Within HSE06, WS2 (P31m) is found to have a theoretical smallest direct gap of 1.10 eV. In the lab, WS2 (phase not stated) shows a smallest direct gap of 2.06 eV (77 K, A exciton transition energy, exciton binding not added).